TlLaSe2 (space group R-3m) by r²SCAN+rVV10 => Brillouin figure (n⁷p²/ρv)_max 2268.4 10⁻⁹ m² s/kg, pressure derivative of the average refractive index (dn/dP) 28.85 10⁻³ per GPa, highest photoelastic stress coefficient 46.5 per TPa, maximum acousto-optic figure of merit M_2 for longitudinal waves 88.56 10⁻¹⁵ s³/kg